Computed values

clean Si(001)-(2×1) surface, ε_xx = ε_yy = +1.5%, reaction Ge (adatom) + Si (top layer) → Ge (top layer) + Si (adatom) (incorporation of an adatom), 2.44 nm² cell / HSE06-D3(BJ)//r2SCAN+rVV10 (remark: not checked against measurements) / incorporation energy (negative if favourable) 0.04 eV